r2SCAN meta-GGA predicts that a (12-32)-oriented GeH6N2S3Zn surface (R3) (remark: perhaps lowered by a distortion) has a surface energy σ of 0.24 J/m2.
r2SCAN meta-GGA predicts that Mn3MoN4 (Pmn21) has a net magnetization of 0.00 Bohr magnetons per atom.
r2SCAN meta-GGA gives Co3Ge4MnNi4 (P-3m1) a density of 8.81 g/cm^3, an E_hull (compound itself excluded from the hull) of 67 meV atom⁻¹, an atomisation energy per atom of 4.48 eV atom⁻¹ and a density of states at the Fermi level of 0.42 per eV per atom.
r²SCAN+U gives Nb2O5V (P1) a theoretical band gap of 0.20 eV.
r2SCAN meta-GGA gives MnO3Sr2 (Pnma) an E(lowest collinear) − E(spin spiral) of 0.0 meV per magnetic atom, a relative reduction in the energy cost of a spin twist due to competing magnetic couplings of 5 %, an angle away from parallel or antiparallel alignment for the spiral's nearest rotating spins of 0.00 deg and a spin-spiral twist rate q of 0 ° per nm.
r2SCAN meta-GGA gives AgAl2Fe (P4/nmm) a mean atomic volume of 13.8 Å³/atom.
r2SCAN meta-GGA gives TaCo3 (I4/mmm) a maximum magnetic moment on an individual atom of 1.63 μB, a magnetisation μ_0M of 0.63 T, a magnitude of the spin polarization at the Fermi level of 60 % and an energy of the lowest non-ferromagnetic order relative to the ferromagnetic state of 48 meV per magnetic atom.
r²SCAN+rVV10 gives Te2Se2O3 (P1) a mean atomic volume of 21.1 Å³/atom.
r²SCAN+rVV10 predicts that RhSe3Y (Pnma) (no spin) has a formation enthalpy of -1.32 eV atom⁻¹.
r2SCAN meta-GGA predicts that Cu2O (Fd-3m) has a formation enthalpy of -0.27 eV atom⁻¹. Experiment gives Cu2O (cuprite, Pn-3m) a formation enthalpy of -168.6 kJ/mol (298 K).
r2SCAN meta-GGA gives O5Pt3Rh (P2/m) a mean atomic volume of 11.9 Å³/atom.
HSE06+D3 predicts that NdTe3Ti (Pnma) (remark: 4f moments left out; the magnetic order is undecided) has a net magnetization of 0.21 Bohr magnetons per atom.
r2SCAN meta-GGA gives a (120)-oriented CaLa3NiPd11 surface (Fmm2) (no spin) a surface energy σ of 1.14 J/m2.
r²SCAN+rVV10 gives Mg5P2Te2 (P-3m1) a mean atomic volume of 22.2 Å³/atom.
r2SCAN meta-GGA predicts that Fe6IrO12 (R-3) has a formation enthalpy of -1.41 eV atom⁻¹.
r2SCAN meta-GGA predicts that CCr2Mn (Pnma) has a modulus of rigidity (G) of 143 GPa and a Young's modulus E of 346 GPa.
r²SCAN+U predicts that MnFeIn2O6 (P-6m2) has an E(lowest collinear) − E(spin spiral) of 9.3 meV per magnetic atom, a spin-spiral twist rate q of 712 ° per nm, a spin-spiral period length 2π/q of 5 Å and an angle away from parallel or antiparallel alignment for the spiral's nearest rotating spins of 60 deg.
r2SCAN meta-GGA gives a (0001)-oriented Gd2La6O11 surface (P-3m1) a surface energy σ of 0.68 J/m2.
the RPA on a reaction (on r²SCAN's orbitals) predicts that AsSbSc2 (R-3m) (reaction: uptake_H2) has a RPA-calculated energy liberated on incorporation of H2 of 0.03 eV per molecule.
r²SCAN+rVV10 gives CuFeKrNiS4 (P21/c) a maximum magnetic moment on an individual atom of 3.23 μB, a magnetisation μ_0M of 0.00 T, a magnitude of the spin polarization at the Fermi level of 0.00 % and an energy of the lowest non-ferromagnetic order relative to the ferromagnetic state of -133 meV per magnetic atom.
r²SCAN+rVV10 predicts that As2CCa5 (Pmc21) has a mean atomic volume of 25.0 Å³/atom.
r2SCAN meta-GGA gives W3CrFe6Ge2 (P3m1) a compression modulus of 219 GPa.
r²SCAN+D4 gives Sb (R-3m) a formation enthalpy of 0.03 eV atom⁻¹. When Sb (amorphous, IV, explosive) is measured, the formation enthalpy is 2.54 kcal/mol (298 K, relative to crystalline Sb III).
r²SCAN+rVV10 predicts that O6Sn2Zr (Pca21) has a theoretical band gap of 2.30 eV.
r²SCAN+U gives O3V2 (Ibca) a density of 4.78 g/cm^3. Experimentally, O3V2 (R-3c) has a density of 4.87 g/cm³ (293 K).
r2SCAN meta-GGA predicts that BCo2Mn (Immm) has a modulus of rigidity (G) of 77 GPa and a Young's modulus E of 204 GPa.
r2SCAN meta-GGA predicts that Cu3HfO5 (C2) has a density of 7.53 g/cm^3, an E_hull (compound itself excluded from the hull) of 78 meV atom⁻¹ and an atomisation energy per atom of 5.29 eV atom⁻¹.
r2SCAN meta-GGA predicts that Ca3O5Ti (C2/m) has a density of 3.33 g/cm^3, an E_hull (compound itself excluded from the hull) of 91 meV atom⁻¹ and an atomisation energy per atom of 6.05 eV atom⁻¹.
r²SCAN+rVV10 predicts that GaSb3O6 (R3c) has a net magnetization of 0.00 Bohr magnetons per atom.
r2SCAN meta-GGA gives AlCoGa4 (I4/mcm) a density of 6.58 g/cm^3, an E_hull (compound itself excluded from the hull) of 36 meV atom⁻¹, an atomisation energy per atom of 3.42 eV atom⁻¹ and a density of states at the Fermi level of 0.38 per eV per atom.
r2SCAN meta-GGA predicts that Ba5C2CuO2 (Cmcm) (remark: the magnetic order is undecided) has a net magnetization of 0.10 Bohr magnetons per atom.
r²SCAN+rVV10 gives Cu2O7P2 (P-1) a formation enthalpy of -1.84 eV atom⁻¹.